Relaxed structures from a DFT study of Al on Ga's site at the As core of the 30° Shockley partial in GaAs (F-43m)

They can include metastable forms and reference structures, such as a clean host or a free molecule. Learned potentials proposed many of the starting structures, and made any amorphous part.

The defect in the dipole's cell (AlAs288Ga287), relaxed in r2SCAN:
576
Lattice="21.4436 -19.6645 0.9696 20.3312 19.6645 -0.8532 0 0 16.0337" pbc="T T T"
As 12.495 9.409 -0.36
Ga 28.721 10.223 -0.286
As 17.196 6.134 -0.184
As 24.151 6.121 -0.152
Ga 19.517 6.942 -0.151
Ga 26.457 6.934 -0.206
As 19.489 9.395 -0.164
As 26.425 9.386 -0.209
Ga 14.83 10.216 -0.233
Ga 21.806 10.207 -0.158
As 14.856 12.677 -0.206
Ga 24.115 13.477 -0.15
As 21.913 2.851 -0.072
Ga 17.262 3.683 -0.118
Ga 24.218 3.669 -0.098
As 21.805 12.661 -0.122
Ga 17.188 13.488 -0.132
As 24.138 15.931 -0.075
Ga 22.025 0.399 0.045
As 17.252 15.944 -0.046
Ga 19.583 16.778 -0.019
As 12.97 -0.454 0.141
Ga 15.216 0.415 0.053
Ga 26.861 -2.858 0.237
Ga 12.989 -2.914 0.287
As 29.295 -6.936 0.401
As 31.643 -3.585 0.395
Al 10.727 -6.303 0.469
Ga 31.623 -6.066 0.495
As 10.761 -3.896 0.477
As 8.39 -7.006 0.599
Ga 6.1 -2.9 0.72
Ga 34 -2.807 0.861
As 6.14 -0.426 0.86
Ga 3.902 0.444 0.967
As 41.225 -0.423 1.099
Ga 38.935 0.412 1.16
As 4.22 2.886 1.204
As 34.163 -0.365 1.279
Ga 6.581 3.688 1.267
As 6.637 6.146 1.369
Ga 34.489 3.747 1.505
As 34.526 6.189 1.536
Ga 8.982 6.932 1.557
Ga 11.328 10.256 1.617
As 11.428 2.811 1.683
As 32.19 2.994 1.675
As 13.69 6.132 1.721
Ga 29.908 6.995 1.672
As 29.891 9.435 1.694
As 9.582 -0.62 1.764
Ga 13.744 3.676 1.798
Ga 27.68 3.677 1.85
As 27.622 6.133 1.79
Ga 16.018 6.947 1.806
As 16.001 9.403 1.785
As 22.961 9.388 1.842
Ga 18.327 10.214 1.838
Ga 25.271 10.2 1.804
As 25.261 12.652 1.836
As 18.433 2.857 1.91
As 25.382 2.854 1.91
Ga 20.746 3.671 1.92
As 20.68 6.123 1.862
Ga 22.993 6.935 1.853
As 18.34 12.67 1.875
Ga 20.66 13.487 1.893
As 23.219 -0.42 2.048
As 30.043 -0.409 1.954
Ga 25.52 0.402 2.009
As 20.71 15.943 1.977
Ga 23.026 16.774 1.958
As 16.278 -0.415 2.113
Ga 11.766 0.397 2.075
Ga 18.576 0.408 2.069
As 18.731 -16.789 2.208
Ga 21.042 -15.957 2.175
As 21.043 -3.686 2.19
Ga 16.41 -2.868 2.217
Ga 23.356 -2.871 2.192
As 21.106 -13.502 2.251
Ga 16.498 -12.669 2.312
Ga 23.426 -12.684 2.261
As 16.502 -10.219 2.335
As 23.45 -10.227 2.289
Ga 18.811 -9.405 2.291
Ga 25.774 -9.414 2.333
As 18.789 -6.953 2.274
As 25.767 -6.957 2.306
Ga 21.101 -6.138 2.257
As 14.117 -3.703 2.307
As 28.052 -3.679 2.285
Ga 30.373 -2.821 2.321
Ga 14.156 -6.158 2.353
Ga 28.093 -6.134 2.378
Ga 9.557 -3.008 2.407
Ga 32.17 0.654 2.377
As 30.449 -10.257 2.484
Ga 11.877 -9.44 2.467
As 11.859 -6.996 2.496
As 32.794 -6.933 2.535
Ga 7.23 -6.203 2.616
As 7.251 -3.757 2.669
Ga 7.494 0.416 2.747
Ga 35.136 -6.149 2.757
As 35.191 -3.691 2.843
Ga 37.547 -2.889 2.937
As 2.834 -0.425 2.976
Ga 0.549 0.421 3.036
As 37.791 -0.436 3.146
Ga 35.508 0.367 3.244
As 7.796 2.829 3.26
As 35.617 2.856 3.46
Ga 10.17 3.588 3.609
As 10.164 6.074 3.594
Ga 33.379 6.989 3.561
As 12.495 9.407 3.649
Ga 31.084 3.846 3.689
As 31.05 6.261 3.679
Ga 12.493 6.933 3.7
Ga 28.736 10.222 3.719
As 14.927 2.855 3.845
As 28.841 2.86 3.841
As 17.19 6.126 3.826
Ga 26.465 6.946 3.8
As 19.49 9.394 3.844
As 26.432 9.398 3.797
Ga 14.827 10.222 3.777
As 14.847 12.684 3.806
As 21.917 2.853 3.934
Ga 17.254 3.672 3.894
Ga 24.22 3.67 3.908
As 24.159 6.124 3.854
Ga 19.513 6.939 3.858
Ga 21.808 10.209 3.851
As 21.816 12.666 3.885
Ga 17.179 13.489 3.882
Ga 24.129 13.486 3.858
As 24.182 15.946 3.93
Ga 22.061 0.402 4.042
Ga 28.913 0.38 3.979
As 17.235 15.944 3.974
Ga 19.562 16.775 3.995
As 19.767 -0.418 4.064
As 26.627 -0.422 4.057
Ga 15.057 0.411 4.087
As 22.184 -16.782 4.173
Ga 17.578 -15.964 4.231
Ga 24.513 -15.952 4.185
As 17.578 -3.69 4.217
As 24.531 -3.692 4.22
Ga 19.879 -2.869 4.185
As 12.733 -0.435 4.198
As 17.639 -13.505 4.298
As 24.584 -13.497 4.269
Ga 19.949 -12.683 4.264
Ga 26.916 -12.684 4.332
As 19.965 -10.227 4.292
Ga 22.281 -9.41 4.29
As 15.328 -6.963 4.34
As 22.265 -6.956 4.271
Ga 17.632 -6.142 4.28
Ga 24.586 -6.145 4.295
Ga 12.941 -2.884 4.3
Ga 26.849 -2.866 4.253
As 13.05 -10.241 4.437
As 26.951 -10.222 4.351
Ga 15.349 -9.412 4.35
As 29.299 -6.932 4.409
As 31.66 -3.583 4.4
Ga 29.285 -9.406 4.46
Ga 10.671 -6.142 4.489
Ga 31.629 -6.065 4.501
As 10.637 -3.662 4.5
As 8.383 -6.994 4.604
Ga 6.17 -2.902 4.722
As 6.416 -0.438 4.817
Ga 34.041 -2.845 4.854
Ga 4.09 0.417 4.938
Ga 32.256 0.649 4.86
As 41.153 -0.424 5.129
Ga 38.866 0.415 5.202
As 4.249 2.874 5.202
As 34.38 -0.431 5.274
Ga 6.597 3.678 5.261
As 6.647 6.139 5.365
Ga 34.511 3.752 5.485
As 34.535 6.192 5.544
As 32.228 2.974 5.638
Ga 8.987 6.932 5.558
Ga 11.328 10.258 5.625
As 11.385 2.787 5.714
As 13.677 6.115 5.734
Ga 29.903 7.004 5.71
As 29.889 9.441 5.714
Ga 13.723 3.651 5.815
Ga 27.671 3.682 5.828
As 27.617 6.138 5.798
Ga 16.01 6.937 5.814
As 15.998 9.395 5.79
Ga 18.325 10.208 5.845
Ga 25.27 10.196 5.814
As 25.257 12.646 5.85
As 30.243 -0.352 5.948
As 18.439 2.857 5.916
As 25.375 2.854 5.919
Ga 20.75 3.67 5.927
As 20.682 6.123 5.868
Ga 22.994 6.934 5.858
As 22.96 9.386 5.85
As 18.343 12.664 5.879
Ga 20.663 13.486 5.897
Ga 18.594 0.408 6.041
Ga 25.482 0.401 6.047
As 20.718 15.943 5.974
Ga 23.033 16.781 5.951
As 16.302 -0.421 6.06
As 23.192 -0.423 6.075
As 18.716 -16.786 6.221
Ga 21.032 -15.955 6.187
As 21.04 -3.687 6.205
Ga 16.411 -2.873 6.21
Ga 23.351 -2.873 6.204
As 21.101 -13.5 6.261
Ga 16.504 -12.666 6.318
Ga 23.421 -12.676 6.271
As 16.503 -10.217 6.347
As 23.45 -10.22 6.298
Ga 18.812 -9.404 6.302
Ga 25.777 -9.406 6.343
As 18.788 -6.952 6.288
As 25.776 -6.948 6.314
Ga 14.161 -6.162 6.345
Ga 21.1 -6.14 6.27
As 14.119 -3.709 6.285
As 28.076 -3.659 6.289
Ga 30.401 -2.784 6.319
Ga 11.626 0.386 6.272
Ga 11.876 -9.445 6.44
As 11.864 -7.003 6.438
Ga 28.105 -6.121 6.384
As 30.451 -10.257 6.49
As 32.79 -6.931 6.546
Ga 7.228 -6.214 6.634
Ga 9.523 -3.009 6.625
As 7.225 -3.774 6.715
Ga 35.13 -6.146 6.777
As 35.176 -3.688 6.879
As 2.872 -0.417 6.914
Ga 7.351 0.435 6.947
Ga 37.527 -2.878 6.958
Ga 0.582 0.421 6.992
As 37.707 -0.418 7.202
As 9.516 -0.615 7.255
Ga 35.411 0.444 7.334
As 7.758 2.855 7.288
As 35.6 2.901 7.481
Ga 10.148 3.605 7.631
As 10.155 6.084 7.606
Ga 33.372 6.993 7.567
Ga 31.086 3.727 7.675
As 31.07 6.18 7.677
Ga 12.489 6.936 7.708
As 12.495 9.409 7.657
Ga 28.723 10.223 7.73
As 28.814 2.884 7.839
As 17.196 6.133 7.833
Ga 26.458 6.935 7.811
As 26.426 9.387 7.807
Ga 14.83 10.216 7.784
As 14.856 12.677 7.811
Ga 29 0.44 7.912
As 14.948 2.853 7.852
As 21.913 2.851 7.945
Ga 17.261 3.683 7.899
Ga 24.218 3.669 7.919
As 24.151 6.121 7.865
Ga 19.517 6.942 7.866
As 19.489 9.395 7.853
Ga 21.806 10.207 7.859
As 21.806 12.661 7.895
Ga 17.188 13.488 7.885
Ga 24.115 13.477 7.867
As 24.138 15.931 7.941
As 26.7 -0.41 8.033
As 17.252 15.944 7.971
Ga 19.583 16.778 7.998
As 19.724 -0.416 8.082
Ga 15.215 0.414 8.07
Ga 22.026 0.399 8.062
As 22.193 -16.783 8.172
Ga 17.579 -15.959 8.247
Ga 24.521 -15.955 8.182
As 17.561 -3.685 8.228
As 24.541 -3.684 8.226
Ga 19.866 -2.867 8.195
As 12.97 -0.456 8.159
As 17.638 -13.501 8.31
As 24.588 -13.499 8.268
Ga 19.949 -12.682 8.275
Ga 26.922 -12.694 8.334
As 19.969 -10.226 8.301
Ga 22.285 -9.408 8.299
As 22.272 -6.954 8.279
Ga 17.619 -6.139 8.29
Ga 24.593 -6.139 8.302
Ga 12.988 -2.918 8.304
Ga 26.861 -2.858 8.253
As 13.028 -10.221 8.446
As 26.952 -10.23 8.357
Ga 15.337 -9.411 8.36
As 15.312 -6.959 8.351
As 29.295 -6.936 8.418
As 31.643 -3.585 8.412
Ga 29.284 -9.409 8.467
Ga 10.73 -6.306 8.487
Ga 31.623 -6.066 8.512
As 10.758 -3.896 8.493
As 8.392 -7.008 8.613
Ga 6.1 -2.901 8.737
Ga 34 -2.807 8.878
As 6.141 -0.426 8.876
Ga 3.903 0.443 8.983
As 41.225 -0.423 9.116
Ga 38.935 0.412 9.177
As 4.22 2.886 9.221
As 34.163 -0.365 9.296
Ga 6.581 3.688 9.284
As 6.637 6.145 9.386
Ga 34.489 3.747 9.522
As 34.526 6.189 9.552
Ga 8.982 6.932 9.574
Ga 11.328 10.256 9.634
As 11.428 2.81 9.7
As 32.19 2.994 9.691
As 13.689 6.132 9.738
Ga 29.908 6.994 9.688
As 29.891 9.434 9.711
As 9.583 -0.622 9.781
Ga 13.743 3.676 9.814
As 27.622 6.133 9.807
Ga 16.018 6.947 9.822
As 16.001 9.403 9.802
Ga 25.271 10.201 9.821
As 18.433 2.857 9.927
As 25.382 2.855 9.927
Ga 20.746 3.671 9.937
Ga 27.68 3.677 9.866
As 20.68 6.123 9.878
Ga 22.993 6.935 9.869
As 22.962 9.388 9.859
Ga 18.327 10.214 9.855
As 18.34 12.67 9.891
As 25.263 12.652 9.852
Ga 20.66 13.487 9.91
As 30.043 -0.409 9.971
Ga 25.52 0.402 10.026
As 20.711 15.943 9.994
Ga 23.026 16.775 9.975
As 16.278 -0.415 10.13
As 23.219 -0.42 10.065
Ga 11.766 0.396 10.092
Ga 18.576 0.409 10.086
As 18.73 -16.789 10.225
Ga 21.042 -15.957 10.192
As 21.043 -3.685 10.207
Ga 16.409 -2.868 10.233
Ga 23.356 -2.871 10.209
As 21.106 -13.502 10.268
Ga 16.498 -12.669 10.328
Ga 23.426 -12.684 10.278
As 23.45 -10.227 10.306
Ga 18.811 -9.405 10.307
Ga 25.774 -9.414 10.349
As 18.79 -6.953 10.29
As 25.768 -6.957 10.323
Ga 21.101 -6.138 10.274
As 14.117 -3.704 10.324
As 28.052 -3.679 10.301
Ga 30.373 -2.821 10.338
As 16.502 -10.219 10.351
Ga 14.156 -6.158 10.368
Ga 28.093 -6.134 10.395
Ga 9.557 -3.01 10.425
Ga 32.17 0.654 10.393
As 30.449 -10.257 10.501
Ga 11.876 -9.442 10.483
As 11.862 -6.999 10.511
As 32.793 -6.933 10.552
Ga 7.234 -6.202 10.632
As 7.252 -3.757 10.687
Ga 35.136 -6.149 10.774
Ga 7.495 0.415 10.763
As 35.191 -3.692 10.86
Ga 37.547 -2.889 10.954
As 2.834 -0.425 10.993
Ga 0.549 0.421 11.053
As 37.791 -0.436 11.163
Ga 35.508 0.366 11.261
As 7.796 2.828 11.277
As 35.617 2.856 11.477
Ga 10.17 3.588 11.625
As 10.164 6.073 11.611
Ga 33.379 6.988 11.577
Ga 31.084 3.846 11.706
As 31.05 6.261 11.696
Ga 12.493 6.933 11.716
As 12.495 9.407 11.666
Ga 28.737 10.223 11.735
As 17.19 6.126 11.843
Ga 26.465 6.946 11.817
As 26.433 9.398 11.814
Ga 14.827 10.222 11.794
As 14.847 12.684 11.823
As 14.927 2.855 11.862
As 28.841 2.86 11.858
Ga 17.254 3.672 11.911
Ga 24.22 3.67 11.925
As 24.16 6.124 11.871
Ga 19.513 6.939 11.875
As 19.49 9.394 11.861
Ga 21.808 10.21 11.867
As 21.817 12.667 11.901
Ga 17.179 13.489 11.899
Ga 24.13 13.486 11.873
As 24.182 15.946 11.947
Ga 28.913 0.379 11.996
As 21.918 2.853 11.95
As 17.235 15.944 11.991
Ga 19.562 16.775 12.012
As 19.767 -0.418 12.08
As 26.627 -0.422 12.074
Ga 15.057 0.411 12.104
Ga 22.061 0.402 12.059
As 22.184 -16.782 12.19
Ga 17.578 -15.964 12.248
Ga 24.513 -15.952 12.201
As 17.578 -3.69 12.234
As 24.531 -3.692 12.237
Ga 19.879 -2.869 12.202
As 12.733 -0.435 12.215
As 17.639 -13.505 12.315
As 24.584 -13.497 12.286
Ga 19.949 -12.683 12.281
Ga 26.916 -12.684 12.349
As 19.965 -10.227 12.309
Ga 22.281 -9.41 12.306
As 22.266 -6.956 12.288
Ga 17.632 -6.142 12.296
Ga 24.586 -6.145 12.312
Ga 12.94 -2.885 12.317
Ga 26.849 -2.866 12.27
As 26.951 -10.223 12.368
Ga 15.35 -9.413 12.368
As 15.329 -6.964 12.356
As 29.299 -6.933 12.426
As 31.66 -3.583 12.416
As 13.05 -10.241 12.453
Ga 29.285 -9.406 12.477
Ga 10.673 -6.144 12.502
Ga 31.629 -6.065 12.517
As 10.638 -3.663 12.518
As 8.385 -6.994 12.621
Ga 6.17 -2.902 12.739
As 6.417 -0.438 12.834
Ga 34.041 -2.845 12.871
Ga 32.256 0.649 12.877
Ga 4.091 0.417 12.955
As 41.153 -0.424 13.146
Ga 38.866 0.415 13.219
As 4.249 2.874 13.219
As 34.38 -0.431 13.291
Ga 6.597 3.678 13.277
As 6.647 6.139 13.382
Ga 34.511 3.752 13.501
As 34.535 6.193 13.561
Ga 8.987 6.932 13.575
Ga 11.328 10.258 13.642
As 11.385 2.787 13.731
As 32.228 2.974 13.655
Ga 29.903 7.005 13.727
As 29.89 9.442 13.731
Ga 13.724 3.651 13.832
Ga 27.67 3.682 13.845
As 13.677 6.115 13.751
As 27.617 6.138 13.815
Ga 16.01 6.937 13.831
As 15.998 9.395 13.807
Ga 25.27 10.196 13.83
As 18.439 2.857 13.933
As 25.375 2.854 13.936
Ga 20.75 3.671 13.944
As 20.682 6.123 13.885
Ga 22.994 6.934 13.874
As 22.96 9.386 13.867
Ga 18.325 10.208 13.862
As 25.256 12.646 13.865
As 18.343 12.664 13.896
Ga 20.663 13.486 13.913
As 30.243 -0.351 13.965
As 20.718 15.943 13.991
Ga 23.034 16.781 13.968
As 16.303 -0.42 14.077
As 23.192 -0.423 14.092
Ga 18.594 0.408 14.058
Ga 25.482 0.401 14.064
As 18.716 -16.786 14.238
Ga 21.032 -15.955 14.204
As 21.04 -3.687 14.222
Ga 16.411 -2.873 14.226
Ga 23.351 -2.873 14.221
As 21.101 -13.5 14.278
Ga 16.504 -12.667 14.335
Ga 23.421 -12.676 14.288
As 23.45 -10.22 14.314
Ga 18.812 -9.404 14.319
As 18.788 -6.952 14.305
As 25.776 -6.947 14.331
Ga 21.099 -6.139 14.286
As 14.119 -3.71 14.301
As 28.076 -3.659 14.306
Ga 30.402 -2.784 14.336
Ga 11.626 0.385 14.288
As 16.504 -10.217 14.365
Ga 25.777 -9.406 14.36
Ga 14.164 -6.163 14.36
Ga 28.105 -6.12 14.401
As 30.451 -10.257 14.507
Ga 11.878 -9.445 14.456
As 11.866 -7.002 14.454
As 32.79 -6.931 14.563
Ga 9.524 -3.007 14.643
Ga 7.226 -6.216 14.652
As 7.226 -3.774 14.733
Ga 35.13 -6.146 14.794
As 35.176 -3.688 14.896
As 2.872 -0.417 14.931
Ga 37.527 -2.877 14.975
Ga 0.582 0.421 15.009
Ga 7.35 0.436 14.964
As 37.707 -0.418 15.219
As 9.516 -0.614 15.273
As 7.758 2.855 15.305
Ga 35.411 0.444 15.351
As 35.6 2.901 15.497
Ga 10.148 3.606 15.648
As 10.155 6.085 15.622
Ga 33.372 6.994 15.584
Ga 31.086 3.727 15.692
As 31.07 6.18 15.694
Ga 12.489 6.936 15.725
Ga 29 0.44 15.929
As 14.949 2.854 15.869
As 28.814 2.884 15.856
As 19.723 -0.416 16.098
As 26.7 -0.41 16.05
As 22.193 -16.783 16.189
Ga 24.521 -15.954 16.199
As 17.561 -3.685 16.245
As 24.541 -3.684 16.243
Ga 19.866 -2.867 16.211
Ga 17.579 -15.959 16.264
As 17.639 -13.501 16.327
As 24.588 -13.499 16.285
Ga 19.949 -12.682 16.292
As 19.969 -10.226 16.318
Ga 22.285 -9.408 16.316
As 22.272 -6.953 16.296
Ga 17.619 -6.139 16.307
Ga 24.592 -6.139 16.319
Ga 26.922 -12.694 16.35
As 26.952 -10.23 16.374
Ga 15.338 -9.411 16.377
As 15.312 -6.959 16.368
As 13.028 -10.221 16.463
Ga 29.284 -9.409 16.484
